Computed values

We ran r2SCAN+rVV10 on the band of the bend of OH bonded to Si (mixed with the Si-O stretch of OH bonded to Si; motion of the slab's own bonds; the lower in wavenumber of 2 such; one mode per cell) at the reacting site before the step O-H* + SiCl4 → O-SiCl3* + HCl on OH-terminated amorphous SiO<sub>2</sub> (4.1 OH nm⁻²) (1.5 nm² cell) (remark: one small patch, and a learned potential made the glass; less sure, as it couples to atoms that were held) and found that its proportion of the band due to the named motion is 62 %.